Calculated properties

RPBE on r²SCAN+rVV10 geometries gives single Pb atom on freestanding pristine monolayer WSe2 in the 1H phase (remark: not checked against measurements; assumes that the spin changes freely) a barrier to cross the sheet from its landing position of 6.76 eV.
HSE06 gives an O vacancy near the interface of Al2O3 on Al0.25Ga0.75N(0001) (3.2 Å into the amorphous Al2O3 from interface 2, the N face, (000-1), of Al0.25Ga0.75N against Al2O3, at a site bonded to 3 Al) (remark: one site in one model) a total spin moment in charge state +2 of 0.00 Bohr magnetons and a shortest Al-Al distance across the vacancy in charge state +2 of 4.21 angstrom.
r²SCAN-D4//ωB97X-D3(BJ) predicts that the unimolecular gas-phase decomposition of Cu(NH2)2 to Cu(NH2) + NH2 (remark: not checked against measurements; the double hybrid and the other functionals disagree) has a 0 K bond dissociation energy of 3.12 eV.
RPBE gives interstitial O at the Σ11 (113)[1-10] symmetric tilt grain boundary in fluorite NiSi2 (solute concentration at the boundary of 1 atom/0.72 nm²) (remark: not checked against measurements) a change in ideal work of separation per segregant atom, Rice-Wang thermodynamic model, segregant at its most favourable site on either fracture surface (negative if embrittling) of -0.67 eV.
r2SCAN gives O2Si (P3121) (α-quartz phase, (11-20) biaxial tension with equal in-plane strains, zero out-of-plane normal stress) (remark: past the first instability in r2SCAN) a dilatation (V − V0)/V0 at ε_biaxial = 26% of 27.1 % and a dilatation (V − V0)/V0 at ε_biaxial = 26.5% of 27.7 %.
r²SCAN+rVV10 predicts that a single Co adatom on monolayer WSe2 (unreacted with the surface) (remark: this method missed its lab check) has an adsorption energy relative to the isolated gas-phase atom (positive = exothermic) of 1.71 eV.
r²SCAN + T-matrix and Boltzmann transport predicts that a P_Si center in zinc-blende CSi ([defect] = 1×10²⁰ cm⁻³, q = +1, ignoring scattering from mobile carriers) (remark: this method missed its lab check on dopants that give free carriers; the defect's scattering is probably a little low) has a 200 K lattice thermal conductivity of 890 W/(m K), a 400 K lattice thermal conductivity of 328 W/(m K) and a 600 K lattice thermal conductivity of 201 W/(m K).
LC-ωPBE-D3(BJ)/SMD//B3LYP-D4 predicts that the aqueous cleavage of the Si-N bond of Si(NHSiH3)F2-NHSiH3 (a cluster model of silicon nitride) by water (helped by H3PO4) (3 further explicit waters, etchant at 1 mol/L, associative path) (remark: this method missed its lab check) has a G_rel of the reactant complex (RC) at 25 °C, with the infinitely separated reactants set to zero of 25.8 kJ/mol, a ΔG‡(TS1) vs. separated reactants (Si–O formation, 25 °C) of 34.1 kJ/mol, a free-energy difference at 25 °C (first intermediate, an adduct, minus separated reactants) of 23.4 kJ/mol, a ΔG(TS2, 2 H transfers) vs. separated reactants at 25 °C of 23.6 kJ/mol, a Gibbs free energy of the second intermediate (adduct) relative to the separated reactants at 25 °C of -3.8 kJ/mol and a G_rel of the 3rd TS (H transfer, T = 25 °C, zero at separated reactants) of 30.4 kJ/mol.
transition-state theory on HSE06-D3(BJ)//r²SCAN+rVV10 gives TiBr4 adsorbed on silicon (100) surface, 2×1 dimer reconstruction, with one hydrogen atom on each dimer atom (surface cell area 1.18 nm², p = 10 Pa) (remark: not checked against measurements) a log10 θ_mol,eq (fractional, non-reactive) at 250 °C of -7.4.
PBEsol on r²SCAN+rVV10 geometries predicts that 180° domain wall on (010) in ferroelectric orthorhombic Pca2_1 HfO2 with La substituted for Hf at the wall (opposite tetragonal-mode signs in the two domains, no polar-layer offset (locally Pbca), q = -1, defect at nonpolar parent coordinates (0, 0, 0), 53 Å² of DW per defect, DW motion with O crossing the cation plane) (remark: not checked against measurements; uncorrected for its images' field, which can attract the wall) has an Ea for the wall step through the defect, easier direction of 0.793 eV, an activation energy for the domain wall to step through the defect (harder direction) of 0.880 eV, a highest overall energy barrier for domain-wall motion past the defect in the easier direction of 0.931 eV and an overall migration barrier of the domain wall past the defect in the harder direction of 1.003 eV.
HSE06 on r²SCAN geometries gives a Zn atom (bonded to 5 O; to 4 O without the defect; 2.70 Å from the defect) at interstitial H (charge -1; as a hydroxyl; nearest metals In at 2.5 Å, Zn at 2.7 Å, Zn at 2.7 Å, Zn at 2.7 Å and Zn at 2.7 Å) in amorphous In-Ga-Zn-O (In:Ga:Zn = 1:1:4) (remark: such values missed their lab check; a learned potential made the glass; metals trap two of the electrons, and in HSE06 such forms are almost never as stable as charge +1; includes a lasting rearrangement of the glass) a ⁶⁷Zn NQCC (C_Q) of -14.2 MHz.
r2SCAN predicts that the bcc Mo(001) / Ni-terminated CsCl-type NiAl(001) junction (from bottom to top, interface supercell of 4:5 surface cells, strain no more than 0.8%, close-packed rows 27° off those of the crystal before) (remark: an idealized interface) has a net sheet charge density of the lower Mo (Bader partitioning) of 3.4 e/nm² and a net Bader charge per area of the upper NiAl of -3.4 e/nm².
PBE0-D3(BJ)//ωB97X-D3(BJ) gives the gas-phase dissociation SnF3(OH) → SnF2(OH) + F (remark: not checked against measurements) a 0 K bond dissociation energy of 4.45 eV.
scalar-relativistic r²SCAN predicts that a single gas-phase pair of neutral B and Cu atoms (B → Cu (at rest), vs. E_lab, classical scattering on the repulsive part of V(r), lowest state found) (remark: not checked against measurements) has a nuclear stopping cross section at 117 eV of 51.8 eV Å², a nuclear stopping cross section at 351 eV of 88.5 eV Å², a nuclear stopping cross section at 1170 eV of 133 eV Å² and a nuclear stopping cross section at 3510 eV of 160 eV Å².
ωB97X-D3(BJ) gives gaseous RuCpCl(CO)⁺ (doublet, cation of: carbonylchloro(cyclopentadienyl)ruthenium) an E_ZPE of 2.595 eV.
rev-vdW-DF2 gives the step in which adsorbed CH2CCH2 and adsorbed O react to give adsorbed CH2CCH and adsorbed OH on Ru(10-11) (remark: not checked against measurements) a reaction energy E_rxn, non-interacting separate adsorbates of 0.08 eV.
r²SCAN+rVV10//rev-vdW-DF2 predicts that CHCHCCHCHC* dissociation into CCHCHC* and C2H2* on Co(0001) (remark: not checked against measurements; its magnetic state may differ from rev-vdW-DF2's) has a reaction energy E_rxn, non-interacting separate adsorbates of -0.18 eV.
binary-encounter-Bethe (BEB) theory on Hartree-Fock orbitals with an ωB97M-V threshold predicts that gaseous GaCl(NMe3) (name: chloro(trimethylamine)gallium) (remark: not checked against measurements) has a maximum of the total ionization cross section σ_ion(E) for electron collisions of 16.8 Å² and an electron kinetic energy at the ionisation cross-section peak (E_peak) of 73 eV.
scalar-relativistic Hartree-Fock gives a single gas-phase pair of neutral Zn and Ge atoms (zero of energy at infinitely separated atoms, lowest electronic state obtained) (remark: not checked against measurements) an energy relative to the separated atoms at R = 2 Å of 1.123 eV and an energy relative to the separated atoms at R = 2.2 Å of 0.175 eV.
r²SCAN+rVV10 predicts that a free-standing HfO2 slab (parent phase: antipolar orthorhombic Pbca, orientation: (210), cation layers: 12) (Miller indices referred to a 10.0 × 5.2 × 5.0 Å cell, clean surface) (remark: not checked against measurements; the k-mesh can miss a band edge) has a χ (bulk CBM, two-surface average) of 1.48 eV.
r²SCAN with semicore states gives a Zn atom (bonded to 4 O at 1.97 to 2.02 Å) in amorphous In-Ga-Zn oxide (In:Ga:Zn = 4:1:1) (defect-free, quenched sample 1) (remark: such values missed their lab check; a learned potential made the glass) a ⁶⁷Zn NQCC (C_Q) of -11.9 MHz.
r²SCAN with semicore states gives the 24 Ga atoms in low-density amorphous InGaZnO4 (5.24 g/cm³) (sample 2, generated by quenching, no defect introduced) (remark: such values missed their lab check; a learned potential made the glass) a mean absolute ⁷¹Ga NQCC (C_Q) over all Ga nuclei of 18.0 MHz, a mean absolute ⁷¹Ga quadrupolar coupling constant C_Q over the 20 sites coordinated by 4 O atoms of 18.3 MHz and a mean absolute ⁷¹Ga quadrupolar coupling constant C_Q over the 4 sites coordinated by 5 O atoms of 16.6 MHz.
r²SCAN+rVV10//rev-vdW-DF2 gives the reaction SiIN(CH3)2* → SiN(CH3)2* + I* on Si-terminated Mo3Si(110) (remark: not checked against measurements) a reaction energy E_rxn, non-interacting separate adsorbates of 0.03 eV.
transition-state theory on ωB97M-V//r²SCAN+rVV10 (no better than guessing on published processes) gives the initial uptake of tricarbonyl(trimethylenemethane)ruthenium after the inhibitor acetylacetone (enol) (100 Pa; a full layer wherever it stays) on amorphous Si3N4 surface with 4.3 NH2 and 4.3 NH groups per nm², as against an amorphous SiO2 surface with 4.1 OH groups per nm² (p_precursor = 10 Pa) (remark: r2SCAN+rVV10 missed its lab check on sticking probabilities; first steps on ideal surfaces, not a film's selectivity; one patch of a glass that a learned potential made; the limits are for a further step that takes 1 s or no time; the reference surface relaxed to a lower form; the slab has a lower form; this approach missed its lab check on selectivity) a lower bound on log₁₀(r_Si3N4/r_SiO2) at 150 °C of -6.0, a lower bound on log₁₀(r_Si3N4/r_SiO2) at 250 °C of -5.3, a lower bound on log₁₀(r_Si3N4/r_SiO2) at 350 °C of -5.0, an upper limit of lg(R_Si3N4/R_SiO2) at T = 150 °C of -4.7, an upper limit of lg(R_Si3N4/R_SiO2) at T = 250 °C of -2.6 and an upper limit of lg(R_Si3N4/R_SiO2) at T = 350 °C of 0.0.